Formula	Symmetry	Functional	Volume-normalized absorption cross section of a small nanosphere in water (400–700 nm) [μm²/μm³]	Volume-normalized absorption cross section of a small nanosphere in water (700–1350 nm) [μm²/μm³]
CoPt5	P4/mmm	r²SCAN	12	2.5